Calculated properties

antipolar orthorhombic (Pbca) ZrO2 with Er on 6.25% of the cation sites and compensating vacancies on 1.56% of the O sites, clamped to the polar phase's (001) plane at 0% biaxial strain, in its own lowest orientation, one quasi-random Zr30Er2O63 cell | r²SCAN+rVV10 (remark: not checked against measurements) | smallest pseudocubic lattice constant 5.056 Å | pseudocubic lattice parameter b_pc, with a_pc ≤ b_pc ≤ c_pc 5.075 Å | longest pseudocubic lattice constant 5.279 Å
polar Pca2₁ HfO2 containing Gd on 6.25% of cation sites together with compensating O-site vacancies on 1.56% of O sites, coherent with the (111) plane of the polar phase at -1% biaxial strain, in its own most stable orientation, one SQS supercell (Hf30Gd2O63) | DFT-LDA (remark: not checked against measurements) | smallest pseudocubic lattice constant 4.979 Å | pseudocubic lattice parameter b_pc, with a_pc ≤ b_pc ≤ c_pc 5.022 Å | longest pseudocubic lattice constant 5.172 Å
tetragonal (P42/nmc) ZrO2 with La on 12.5% of the cation sites and W on 6.25% of the cation sites, stress-free, one quasi-random Zr26La4W2O64 cell | HSE (remark: not checked against measurements; the tetragonal cell is distorted, and is tetragonal only on average) | smallest pseudocubic lattice constant 5.134 Å | pseudocubic lattice parameter b_pc, with a_pc ≤ b_pc ≤ c_pc 5.174 Å | longest pseudocubic lattice constant 5.346 Å
antipolar Pbca-Hf0.5Zr0.5O2 with 1.56% O-site vacancies that are not charge-compensated, coherent with the (001) plane of the polar phase at 0% biaxial strain, in its own most stable orientation, one SQS supercell (Hf16Zr16O63) | r²SCAN (remark: not checked against measurements) | smallest pseudocubic lattice constant 5.027 Å | pseudocubic lattice parameter b_pc, with a_pc ≤ b_pc ≤ c_pc 5.052 Å | longest pseudocubic lattice constant 5.264 Å
antipolar orthorhombic (Pbca) HfO2 with Ca on 6.25% of the cation sites and compensating vacancies on 3.12% of the O sites, clamped to the polar phase's (001) plane at -2% biaxial strain, in its own lowest orientation, one quasi-random Hf30Ca2O62 cell | r²SCAN+rVV10 (remark: not checked against measurements) | smallest pseudocubic lattice constant 4.922 Å | pseudocubic lattice parameter b_pc, with a_pc ≤ b_pc ≤ c_pc 5.136 Å | longest pseudocubic lattice constant 5.249 Å
non-polar orthorhombic (Pbcn) Hf0.5Zr0.5O2, clamped to the polar phase's (101) plane at +3% biaxial strain, in its own lowest orientation, one quasi-random Hf16Zr16O64 cell | r²SCAN (remark: not checked against measurements) | smallest pseudocubic lattice constant 4.960 Å | pseudocubic lattice parameter b_pc, with a_pc ≤ b_pc ≤ c_pc 5.202 Å | longest pseudocubic lattice constant 5.709 Å
antipolar o-HfO2 (Pbca) with 6.25% Sc cation substitution compensated by 1.56% vacancies on the O sublattice, coherent with the (111) plane of the polar phase at -3% biaxial strain, in its own most stable orientation, one SQS supercell (Hf30Sc2O63) | DFT-LDA (remark: not checked against measurements) | smallest pseudocubic lattice constant 4.904 Å | pseudocubic lattice parameter b_pc, with a_pc ≤ b_pc ≤ c_pc 4.964 Å | longest pseudocubic lattice constant 5.117 Å
polar Pca2₁ HfO2 containing Al on 12.5% of cation sites together with compensating O-site vacancies on 3.12% of O sites, coherent with the (111) plane of the polar phase at 0% biaxial strain, in its own most stable orientation, one SQS supercell (Hf28Al4O62) | r²SCAN (remark: not checked against measurements) | smallest pseudocubic lattice constant 4.974 Å | pseudocubic lattice parameter b_pc, with a_pc ≤ b_pc ≤ c_pc 5.041 Å | longest pseudocubic lattice constant 5.272 Å
antipolar o-HfO2 (Pbca) with 6.25% In cation substitution compensated by 1.56% vacancies on the O sublattice, coherent with the (001) plane of the polar phase at -2% biaxial strain, in its own most stable orientation, one SQS supercell (Hf30In2O63) | r²SCAN+rVV10 (remark: not checked against measurements) | smallest pseudocubic lattice constant 4.928 Å | pseudocubic lattice parameter b_pc, with a_pc ≤ b_pc ≤ c_pc 5.127 Å | longest pseudocubic lattice constant 5.234 Å
tetragonal (P42/nmc) Hf0.75Zr0.25O2 with Si on 3.12% of the cation sites, stress-free, one quasi-random Hf23Zr8SiO64 cell | r²SCAN+rVV10 (remark: not checked against measurements; the tetragonal cell is distorted, and is tetragonal only on average; the atoms moved further after the cell was relaxed, which leaves some stress) | smallest pseudocubic lattice constant 5.048 Å | pseudocubic lattice parameter b_pc, with a_pc ≤ b_pc ≤ c_pc 5.048 Å | longest pseudocubic lattice constant 5.186 Å
monoclinic (P21/c) Hf0.5Zr0.5O2 with Sr on 3.12% of the cation sites and Ta on 6.25% of the cation sites, stress-free, one quasi-random Zr15Hf14Ta2SrO64 cell | HSE (remark: not checked against measurements) | smallest pseudocubic lattice constant 5.144 Å | pseudocubic lattice parameter b_pc, with a_pc ≤ b_pc ≤ c_pc 5.195 Å | longest pseudocubic lattice constant 5.317 Å
oxygen-deficient antipolar Pbca HfO2 with cation fractions of 6.25% Y and 6.25% Gd compensated by vacancies at 3.12% of the oxygen positions, relaxed lattice parameters and positions (zero stress), one Hf28Y2Gd2O62 SQS, no configurational averaging | GGA-PBEsol (remark: not checked against measurements) | smallest pseudocubic lattice constant 5.055 Å | pseudocubic lattice parameter b_pc, with a_pc ≤ b_pc ≤ c_pc 5.109 Å | longest pseudocubic lattice constant 5.217 Å
Y/F co-doped Hf0.5Zr0.5O2 (antipolar o-phase, Pbca, 12.5% Y on cation sites, 6.25% F on anion sites), relaxed lattice parameters and positions (zero stress), one Hf14Zr14Y4O60F4 SQS, no configurational averaging | r²SCAN (remark: not checked against measurements) | smallest pseudocubic lattice constant 5.071 Å | pseudocubic lattice parameter b_pc, with a_pc ≤ b_pc ≤ c_pc 5.135 Å | longest pseudocubic lattice constant 5.278 Å
m-phase HfO2 (P21/c) containing strontium at 6.25% and niobium at 12.5% of all cations, relaxed lattice parameters and positions (zero stress), one Hf26Nb4Sr2O64 SQS, no configurational averaging | GGA-PBEsol (remark: not checked against measurements) | smallest pseudocubic lattice constant 5.119 Å | pseudocubic lattice parameter b_pc, with a_pc ≤ b_pc ≤ c_pc 5.194 Å | longest pseudocubic lattice constant 5.271 Å
La/F co-doped ZrO2 (antipolar o-phase, Pbca, 6.25% La on cation sites, 3.12% F on anion sites), relaxed lattice parameters and positions (zero stress), one Zr30La2O62F2 SQS, no configurational averaging | r²SCAN+rVV10 (remark: not checked against measurements) | smallest pseudocubic lattice constant 5.082 Å | pseudocubic lattice parameter b_pc, with a_pc ≤ b_pc ≤ c_pc 5.134 Å | longest pseudocubic lattice constant 5.283 Å
antipolar orthorhombic (Pbca) ZrO2 with Ga on 6.25% of the cation sites and compensating vacancies on 1.56% of the O sites, clamped to the polar phase's (001) plane at -1% biaxial strain, in its own lowest orientation, one quasi-random Zr30Ga2O63 cell | GGA-PBEsol (remark: not checked against measurements) | smallest pseudocubic lattice constant 4.991 Å | pseudocubic lattice parameter b_pc, with a_pc ≤ b_pc ≤ c_pc 5.093 Å | longest pseudocubic lattice constant 5.195 Å